Task: estimate the r²SCAN result for an O atom (bonded to 4 In; to 3 In without the defect; 3.81 Å from the defect) at interstitial H (charge -1; as a hydroxyl; nearest metals In at 2.6 Å, In at 2.7 Å, In at 2.9 Å, In at 3.2 Å and In at 3.2 Å) in In2O3 with an amorphous structure (remark: such values missed their lab check; a learned potential made the glass; metals trap two of the electrons, and in HSE06 such forms are almost never as stable as charge +1; includes a lasting rearrangement of the glass).
Answer: quadrupole coupling C_Q of ¹⁷O 1.32 MHz and field-gradient asymmetry η 0.22

Task: estimate the HSE06 on r2SCAN geometries result for an O atom (neighbours Zn at 2.04 Å (which has 5 O), In at 2.07 Å (4 O), In at 2.12 Å (5 O), Zn at 2.14 Å (5 O); 2.73 Å from the defect) at an O vacancy (charge 0; the missing O was bonded to 2 In and 1 Zn; nearest metals In at 1.7 Å, In at 2.2 Å, Zn at 2.4 Å, In at 3.0 Å and In at 3.1 Å) in amorphous oxide with a metal composition of In:Ga:Zn = 2:1:3 (remark: such values missed their lab check; a learned potential made the glass; the sign means little, as η is near 1).
Answer: quadrupole coupling C_Q of ¹⁷O -3.67 MHz and field-gradient asymmetry η 0.96

Task: estimate the LAK on r2SCAN geometries result for an O atom (bonded to 4 In; 3.61 Å from the defect) at an O vacancy (charge +2; the missing O was bonded to 4 In; nearest metals In at 2.2 Å, In at 2.5 Å, In at 2.6 Å, In at 2.7 Å and In at 3.1 Å) in amorphous In-Ga-Zn oxide (In:Ga:Zn = 3:1:1) (remark: such values missed their lab check; a learned potential made the glass).
Answer: quadrupole coupling C_Q of ¹⁷O -3.85 MHz

Q: What does LAK on r2SCAN geometries give for an O atom (bonded to 1 In, 2 Ga and 1 Zn at 1.84 to 2.23 Å) in amorphous oxide with a metal composition of In:Ga:Zn = 1:4:1 (defect-free, quenched sample 4) (remark: such values missed their lab check; a learned potential made the glass)?
A: The quadrupole coupling C_Q of ¹⁷O is 2.34 MHz.